Q: What does r²SCAN give for Pt₂Co (space group Cmcm)?
A: The average interband ε₂ between 800 and 2500 nm is 62.

Task: estimate the r²SCAN result for Al₃PtLa₃Ge₂ (space group P-62m).
Answer: electric field gradient (EFG) V_zz at platinum nuclei -0.69 ×10²¹ V/m² and Pt-site field-gradient asymmetry parameter 0.00